Ru(0001) surface with a 1/4 ML p(2×2) oxygen adlayer in hcp hollow sites, surface Ru atom (bonded to H and 9 Ru, and to Si of the adsorbate; 1.1 Å below the adsorbate-free surface's top heavy atom) beside reacted SiHCl3 (split into Cl2Si (on O and Ru), H (on Ru) and Cl (on Ru)), coverage 0.99 per nm²; PBEsol ΔSCF on r2SCAN+rVV10 geometries (remark: its lab check passed, but had no case like this; other products may be lower); core-level Ru 3d5/2 binding energy (from the Fermi level, calibrated to one measured line): 279.73 eV; core-level Ru 3d5/2 binding-energy shift (relative to the substrate's own line): -0.26 eV
wurtzite GaN with Mg on 6.25% of the cation sites and compensating vacancies on 2.08% of the N sites, stress-free, one quasi-random Ga45Mg3N47 cell; HSE06 hybrid DFT (remark: not checked against measurements); longitudinal sound speed along c at open circuit: 8.01 km/s
[AsCl2(OH)2]⁻(aq), seesaw, singlet; B3LYP-D4/C-PCM with no outer waters; O-H bond length of the most positive H: 0.975 Å; zero-point energy: 74.1 kJ/mol; coordination number of As: 4
bare amorphous HfO2 substrate, surface Hf atom (bonded to 5 O; 0.8 Å below the surface's top heavy atom); r2SCAN+rVV10 (remark: one small patch, and a learned potential made the glass); shortest bond length Hf-O: 1.99 Å; longest bond length Hf-O: 2.26 Å
CaCu4Al8 (I4/mmm), r2SCAN structure; PBEsol + Boltzmann transport with a constant mean free path (remark: the same calculation in r2SCAN missed its lab check); ordinary weak-field Hall coefficient at 295 K (negative if electron-like) (field along a): 5.08 ×10⁻¹⁰ m³/C; ordinary weak-field Hall coefficient at 295 K (negative if electron-like) (field along c): -0.350 ×10⁻¹⁰ m³/C; ordinary weak-field Hall coefficient at 295 K (negative if electron-like) (averaged over directions): 3.27 ×10⁻¹⁰ m³/C
wurtzite AlN with 16.7% Zn and 16.7% Si on the cation sublattice, (0001) film at -3% biaxial strain, one quasi-random Al32Zn8Si8N48 cell; DFT (PBEsol) (remark: not checked against measurements); static permittivity perpendicular to c (at fixed strain): 8.59; static permittivity along c (at fixed strain): 9.88
the gas-phase dissociative electron attachment e⁻ + n-Si4H10 → SiH3SiH2SiH2 + SiH3⁻, parent molecule: tetrasilane; r2SCAN-D4//ωB97X-D3(BJ) (remark: not checked against measurements); thermochemical threshold energy at 0 K: 1.67 eV
C (Fd-3m), cleavage fracture on (100) planes, cut between atomic planes 0.89 Å apart, reconstructed in a cell of 2.52 × 5.03 Å; HSE06 on r2SCAN geometries (remark: not checked against measurements; may be of another magnetic state); relaxed work of separation (both faces together, for the lowest structure found in r2SCAN): 10.53 J/m²